crystal & symmetry & theory & remark & net magnetic moment μ [Bohr magnetons per atom] \\
\hline
Nb2MnB2 & P4/mbm & r2SCAN & - & 0.00 \\
Ge$_4$HfMnNiZn$_2$ & Amm2 & r2SCAN & the magnetic order is undecided & 0.36 \\
NdTe$_3$Ti & Cmcm & r²SCAN+rVV10 & 4f moments left out & 0.06 \\
MnPd8 & C2/m & r2SCAN & - & 0.75 \\